Computed values

At the PBE0@PBE level, a (010)-oriented surface of HfSnO4 (hafnium tin oxide) (space group P2_1/m) (3.5-Å-thick slab) shows an electron affinity of 4.2 eV.
At the PBE level, a (110) film of InSb (about 11 Å thick, with P for the outermost Sb) shows an electron affinity of 4.3 eV.